Calculated properties

SCAN run on V-Mn-Sn compound V₃Mn₃Sn₂ (space group P-6m2, no. 187), (0001) plane strained biaxially by +1.6%, remaining dimensions unchanged (remark: doubtful) finished: DOS within ~0.2 eV of EF = 0.997 states/eV per atom, DOS spin polarization near EF = 6.95 %, largest on-site spin moment = 2.529 Bohr magnetons
GGA-PBEsol run on ZnGePAs (space group P3m1, no. 156) finished: DOS within ~0.2 eV of EF = 0.111 states/eV per atom
RPBE run on cubic OsK₂Br₆, +2% strain applied along the [001] axis finished: DOS within ~0.2 eV of EF = 0.535 states/eV per atom, DOS spin polarization near EF = -98.81 %, largest on-site spin moment = 1.315 Bohr magnetons
LDA+SOC run on WC-type NbN, (0001) plane strained biaxially by +2%, remaining dimensions unchanged finished: DOS within ~0.2 eV of EF = 0.134 states/eV per atom
GGA-PBE run on antiperovskite GaFe₃C finished: DOS within ~0.2 eV of EF = 0.826 states/eV per atom, DOS spin polarization near EF = -53.53 %, GH = 95.48 GPa, VRH-averaged elastic modulus E = 250.2 GPa, C11 = 429.4 GPa, C12 = 114.7 GPa
GGA-PBE run on hafnium titanium carbide (HfTiC) (space group R3m, no. 160), +1% isotropic strain within the (10-10) plane finished: DOS within ~0.2 eV of EF = 0.630 states/eV per atom, avg. Fermi velocity vF = 3.078 10⁵ m/s, E_strained − E_unstrained = 2.647 meV atom⁻¹, average in-plane normal stress (+ tensile, − compressive) = 2.712 GPa
GGA-PBEsol run on B2 AlRh (space group Pm-3m, no. 221) finished: DOS within ~0.2 eV of EF = 0.266 states/eV per atom, avg. Fermi velocity vF = 5.736 10⁵ m/s, relative energy E_rel (reference: P3m1 structure) = -723.7 meV atom⁻¹
GGA-PBE run on tantalum tungsten sulfide (TaWS₄), nanosheet, ε_biax = +1.5% in plane finished: DOS within ~0.2 eV of EF = 0.388 states/eV per atom, E_strained − E_unstrained = 6.750 meV atom⁻¹, average in-plane stress (tensile positive) = 2.340 N/m